DFT results

compound; space group; case; theory; remark; result
MnB2; P6/mmm; gallium on the boron site (Ga_{B}), sublattice concentration 1/16; PET-OMat-S (machine-learned potential); -; energy of substitution 3.37 eV
La2Ni2GeSi; P4mm; neutral germanium-on-silicon antisite defect (Ge_{Si}), simulation box of 24 atoms; DFT (LDA); -; mean density of states in a window of roughly ±0.4 eV centred on E_F 0.823 states/eV per atom
BiTaO4(010) surface; Cm; 5.9 Å thick film; DFT-PBEsol; -; ionization potential 5.61 eV
MgZrCo; Cmcm; -; MACE-MPA-0 (machine-learned potential); "doubtful: it relaxed to a cell whose proportions differ from the given one's by over 8%; without LO-TO splitting"; highest Γ-point phonon frequency 263 cm⁻¹
HfPd2Ag; P4/mmm; -; DFT-HSE06; doubtful: it includes the strain energy of another functional's geometry; E_form -0.68 eV atom⁻¹
Ti5WZn2(100) surface; I4/mmm; 6.8 Å thick film; DFT-HSE06; -; E_vac − E_F 4.44 eV
Sr2Pt4Ga3Bi; C222; lithium on the gallium site (Li_{Ga}) (4-fold site), sublattice concentration 1/9; BLYP; -; mean density of states in a window of roughly ±0.4 eV centred on E_F 0.452 states/eV per atom
Ca2LaAl9; R-3m; strontium on the lanthanum site (Sr_{La}), sublattice concentration 1/4; DFT-r2SCAN; -; mean density of states in a window of roughly ±0.4 eV centred on E_F 0.412 states/eV per atom
TaSi2C3(100) surface; I-4m2; 9.5 Å thick film; MS1; -; computed band-gap energy 0.00 eV
thortveitite-type Mn2As2O7(110) surface; -; 10.4 Å thick film; HSE12; not the ground state; total magnetic moment per atom 0.91 μB per atom
BaSrPtZn(11-20) surface; R3m; 8.9 Å thick film; rMS-RPBEl; doubtful: it includes the strain energy of another functional's geometry; E_surf 0.49 J m-2
HgWO4; C2/c; aluminum on the mercury site (Al_{Hg}), sublattice concentration 1/4; DFT-r2SCAN; doubtful; energy of substitution -3.99 eV
BaPbTi2O6; Pmm2; -; MACE-MPA-0+D3(BJ) (machine-learned potential); -; average volume per atom 12.9 A^3/atom
TiRhPtCu; P-1; -; DFT-HSE06; -; mean density of states in a window of roughly ±0.4 eV centred on E_F 0.194 states/eV per atom
Ga5AlPSb5; P1; arsenic on the antimony site (As_{Sb}) (site 5 of 5), sublattice concentration 1/10; DFT-PBEsol; -; energy of substitution -0.52 eV
Cr4Ga; I4/m; vanadium on the chromium site, doped with 8.33% vanadium; DFT-HSE06; doubtful: the average over energy may be far from the value at the Fermi level itself, and can even change the other way; mean density of states in a window of roughly ±0.4 eV centred on E_F 0.436 states/eV per atom